Simulation summary

GGA-PBEsol gives Fe$_{4}$Pt$_{6}$CoNi in P4/mmm (under 2 GPa) a volume change of -0.593 %. r²SCAN predicts that Pb$_{2}$BiTaO$_{6}$ in P4/mmm (under 2 GPa) has a volume change of -1.540 %. r²SCAN predicts that V3Cr3Sb2 in R32 (at 5 GPa) has a volume change of -2.277 %. r²SCAN predicts that CdPbSeTe in P4/nmm (at 4 GPa) has a volume change of -7.275 %. r²SCAN+D3(BJ) gives TiSe$_{2}$ (titanium diselenide) in R$\bar{3}$m (under 8 GPa) a volume change of -14.57 %. HSE predicts that TaVP$_{2}$O$_{10}$ in P4mm (under 6 GPa) has a volume change of -6.153 %. r²SCAN predicts that In4SeS in R-3m (at 1 GPa) has a volume change of -3.162 %. GGA-PBEsol predicts that MnIr$_{3}$Al$_{2}$ in P$\bar{3}$m1 (under 20 GPa) has a volume change of -6.570 %. r²SCAN predicts that D019 Ni$_{3}$Sn (under 8 GPa) has a volume change of -3.838 %. r²SCAN predicts that SnGe$_{2}$STe$_{2}$ in P$\bar{3}$m1 (under 2 GPa) has a volume change of -3.401 %. GGA-PBEsol gives FeCoPd6 in P4/mmm (at 5 GPa) a volume change of -2.317 %. r²SCAN predicts that ZnS (zinc sulphide) in P6$_{3}$mc (under 7.5 GPa) has a volume change of -7.668 %. r²SCAN+D3(BJ) predicts that MgAu$_{2}$F$_{12}$ in P$\bar{4}$m2 (under 1.5 GPa) has a volume change of -4.901 %. r²SCAN predicts that NbWCN in P3m1 (at 3 GPa) has a volume change of -0.922 %. r²SCAN predicts that CaRuC in P4/nmm (under 3 GPa) has a volume change of -5.083 %. HSE gives tetragonal silicon disulfide (under 3 GPa) a volume change of -8.915 %. r²SCAN predicts that HfMoN$_{2}$ in P$\bar{6}$m2 (under 12 GPa) has a volume change of -3.756 %. GGA-PBEsol predicts that Mn3Sn in P63/mmc (at 6 GPa) has a volume change of -3.216 %. GGA-PBEsol predicts that Mn5Ir4 in I4/mmm (at 6 GPa) (remark: not the ground state; doubtful: the run may have ended in a false, metastable or unconverged electronic or spin state) has a volume change of -6.162 %. r²SCAN gives Cu7Si2 in P-3m1 (at 3 GPa) a volume change of -1.774 %. GGA-PBEsol gives HgPbSSe in P2/m (under 3 GPa) (remark: doubtful: the reference from which the result counts may be unsound) a volume change of -30.98 %. r²SCAN predicts that MgYCu$_{2}$ in P6$_{3}$/mmc (under 20 GPa) has a volume change of -16.55 %. HSE gives PbIn$_{2}$SnO$_{6}$ in R$\bar{3}$ (under 1.5 GPa) a volume change of -1.569 %. rev-vdW-DF2 predicts that TlSeS in P2$_{1}$/c (under 1.5 GPa) (remark: doubtful: the cells may differ in a second way, such as a distortion that only some of them made, so their differences needn't come from the stated change) has a volume change of -9.951 %.